First-principles data

With r2SCAN meta-GGA, we obtain for Mg2HfSn (P4/mmm) an interband ε_2 averaged over 800–2500 nm of 19. With r2SCAN meta-GGA, we obtain for orthorhombic Mg2Rh3Sb (Cmmm) an interband ε_2 averaged over 800–2500 nm of 27. With r2SCAN meta-GGA, we obtain for orthorhombic La3Ru2Ga9 (Immm) an interband ε_2 averaged over 800–2500 nm of 42. With r2SCAN meta-GGA, we obtain for tetragonal Zr9S2 (I41/amd) an interband ε_2 averaged over 800–2500 nm of 48. With r2SCAN meta-GGA, we obtain for orthorhombic LaZn2AlSi (Imm2) an interband ε_2 averaged over 800–2500 nm of 42. With r2SCAN meta-GGA, we obtain for Sc2ZrAs2 (P4/mbm) an interband ε_2 averaged over 800–2500 nm of 23. With r2SCAN meta-GGA, we obtain for tetragonal Ir2AuB2 (I4/mmm) an interband ε_2 averaged over 800–2500 nm of 22. With r2SCAN meta-GGA, we obtain for V3Fe5 (Cmmm) an interband ε_2 averaged over 800–2500 nm of 38. With r2SCAN meta-GGA, we obtain for Rh4AuAl5 (P4/mmm) an interband ε_2 averaged over 800–2500 nm of 30. Calculations on Sc2Ir4AlSi3 (P-4m2) with r2SCAN meta-GGA yield an interband ε_2 averaged over 800–2500 nm of 32. With r2SCAN meta-GGA, we obtain for TiVPd (P4/nmm) an interband ε_2 averaged over 800–2500 nm of 41. Calculations on YRhPd2B (P4/mmm) with r2SCAN meta-GGA yield an interband ε_2 averaged over 800–2500 nm of 16. With r2SCAN meta-GGA, we obtain for Zr4InC2Bi (P-6m2) an interband ε_2 averaged over 800–2500 nm of 33. With r2SCAN meta-GGA, we obtain for orthorhombic Hf5Ru6Ga (Immm) an interband ε_2 averaged over 800–2500 nm of 19. Calculations on tetragonal Mo5CrGa2 (P-4m2) with r2SCAN meta-GGA yield an interband ε_2 averaged over 800–2500 nm of 52. Calculations on orthorhombic Sm2Pt3Ge5 (Ibam) with r2SCAN meta-GGA yield an interband ε_2 averaged over 800–2500 nm of 34. With r2SCAN meta-GGA, we obtain for WMo3 (Cmcm) an interband ε_2 averaged over 800–2500 nm of 23. With r2SCAN meta-GGA, we obtain for hexagonal Ag3In (P63/mmc) an interband ε_2 averaged over 800–2500 nm of 22. With r2SCAN meta-GGA, we obtain for orthorhombic K3Au2 (Immm) an interband ε_2 averaged over 800–2500 nm of 6.2. With r2SCAN meta-GGA, we obtain for tetragonal NbPt8 (I4/mmm) an interband ε_2 averaged over 800–2500 nm of 54. With r2SCAN meta-GGA, we obtain for Sc4Co3Cu (P4/mmm) an interband ε_2 averaged over 800–2500 nm of 19. Calculations on Ba3Ga2Si2 (Immm) with r2SCAN meta-GGA yield an interband ε_2 averaged over 800–2500 nm of 10. With r2SCAN meta-GGA, we obtain for tetragonal Mn3Ge (I4/mmm) an interband ε_2 averaged over 800–2500 nm of 23. With r2SCAN meta-GGA, we obtain for orthorhombic Ca7Rh20B14 (Fmmm) an interband ε_2 averaged over 800–2500 nm of 29. Calculations on monoclinic Hf2GaGe (P21/m) with r2SCAN meta-GGA yield an interband ε_2 averaged over 800–2500 nm of 20. Calculations on tetragonal Sr2Ag7In (P-4m2) with r2SCAN meta-GGA yield an interband ε_2 averaged over 800–2500 nm of 43. With r2SCAN meta-GGA, we obtain for trigonal Ti6ON (P-31c) an interband ε_2 averaged over 800–2500 nm of 36. Calculations on rhombohedral Sc2Zn16Al (R3m) with r2SCAN meta-GGA yield an interband ε_2 averaged over 800–2500 nm of 47. With r2SCAN meta-GGA, we obtain for MgIrP (P21/c) an interband ε_2 averaged over 800–2500 nm of 22. With r2SCAN meta-GGA, we obtain for orthorhombic LaPd6Au5 (Immm) an interband ε_2 averaged over 800–2500 nm of 34. With r2SCAN meta-GGA, we obtain for Ti4TaGe3 (I4/mcm) an interband ε_2 averaged over 800–2500 nm of 33. With r2SCAN meta-GGA, we obtain for tetragonal Hf2TaNi9 (P4/mmm) an interband ε_2 averaged over 800–2500 nm of 19.